Crystal; Case; Functional; Remark; Energy of substitutional Al above the most favourable Al configuration there [eV]; ΔE(Al_Cu–V_Cu) vs. the lowest-energy Al configuration there [eV]
Al diffusion along the coincidence interface of Cu(111) with Al-terminated wurtzite AlN(0001); 13:9 heterointerface supercell, azimuthal angle 13.9°, misfit strain of -2.2% and -2.2% accommodated in AlN; PBEsol; "the same calculation in r2SCAN missed its lab check; an idealized interface"; 0.00; 1.15